- w-aluminum nitride, N-on-Al antisite, charge +3, spin 1/2, about Cs symmetry, nucleus: Al with 4 N at 1.86 to 1.89 Å, 1.88 Å from the atom with the most spin, mean of 2 alike: DFT-HSE06 quadrupole coupling eQVzz/h of ²⁷Al -4.19 MHz, field-gradient asymmetry η 0.30, net spin on the atom (in its Voronoi cell) 0.001 electrons, net s spin on the atom (in its PAW sphere) -0.003 electrons, net p spin on the atom (in its PAW sphere) -0.005 electrons, net d spin on the atom (in its PAW sphere) 0.005 electrons
- α-Al2O3 in R-3c, Cu on Al's site, charge 0, spin 1, about C3 symmetry, nucleus: Al with 6 O at 1.86 to 1.97 Å, 2.79 Å from the atom with the most spin, mean of 3 alike: DD-PBE0 on HSE06 geometries quadrupole coupling eQVzz/h of ²⁷Al 1.58 MHz, net spin on the atom (in its Voronoi cell) -0.003 electrons